With DFT (r2SCAN), we obtain for BaYB2O6 (R-3) (on the lattice of BaScB2O6) (remark: without LO-TO splitting) a highest zone-center phonon of 1302 cm-1.

Calculations on LaPdAl (P-6m2, no. 187) with optB88-vdW yield a density of states within about 0.2 eV of the Fermi level of 0.865 states/eV per atom and a mean Fermi velocity of 4.125 10⁵ m/s.

With DFT (r2SCAN), we obtain for Zn3S2Te (I-4m2) an electron effective mass of 0.17 m_e.

Calculations on wurtzite-derived zinc silicon nitride (biaxially strained by +1% in the (001) plane, cell otherwise fixed) with hybrid DFT (HSE06) yield a calculated smallest direct gap of 5.077 eV.

With PET-OMat-S (machine-learned potential), we obtain for Al7N2P4As (R3m, no. 160) (keeping the Ga7N2P4As lattice) (remark: without LO-TO splitting) a highest zone-center phonon of 683 cm-1.

With DFT (LDA), we obtain for InAl4P3As2 (I-4m2) a hole mass (harmonic mean over directions) of 0.293 m_e, a shear modulus (Hill average) of 42.19 GPa, a Young's modulus (Hill average) of 107.5 GPa, an elastic constant C11 of 145.4 GPa and an elastic constant C12 of 33.93 GPa.

With hybrid DFT (HSE06), we obtain for BaRhZn2 (R3m, no. 160) a calculated band gap of 0.0 eV.

Calculations on EuC2 (europium dicarbide) (I4/mmm, no. 139) with HISS (remark: doubtful) yield a calculated band gap of 0.7 eV.